Task: estimate the optB88-vdW//rev-vdW-DF2 result for HCOOH(ads) → HCOO(ads) + H(ads) on acetylacetonate-covered Rh(111) (1.9 ligands/nm²) (1.57 nm² cell, acac: acetylacetonate) (remark: not checked against measurements).
Answer: energy of reaction with all species adsorbed separately -0.52 eV

Q: What does RPBE//rev-vdW-DF2 give for the reaction SiBr2N(CH3)2* → N(CH3)2* + SiBr2* on Si-terminated HfSi(210) (axes b < c < a) (remark: not checked against measurements; a bond is so stretched that an adsorbate may be little more than its pieces)?
A: The energy of reaction with all species adsorbed separately is -0.47 eV.